Simulation summary

formula & space group & case & method & electron-phonon coupling strength \\
\hline
TiVC$_{2}$ & R$\bar{3}$m, No. 166 & spin-orbit: if heavy & linear response in r2SCAN & 0.57 \\
LiB & R$\bar{3}$m, No. 166 & spin-orbit: if heavy & linear response in r2SCAN & 0.72 \\
YSc$_{7}$O$_{7}$ & F$\bar{4}$3m, No. 216 & spin-orbit: if heavy & linear response in r2SCAN & 0.87 \\
Ga3Al4 & R-3m & spin-orbit: if heavy & linear response in r2SCAN & 0.66 \\